Computed values

compound, system, theory, quadrupole coupling eQVzz/h of ⁶⁹Ga [MHz], net spin on the atom (in its Voronoi cell) [electrons]
gallium(III) nitride, "Li substituting for Ga paired with S substituting for N, charge +1, spin 1, about Cs symmetry, nucleus: Ga with 3 N at 1.91 to 1.93 Å and 1 S at 2.29 Å, 4.87 Å from the atom with the most spin", DD-PBE0 on HSE06 geometries, 36.3, 0.005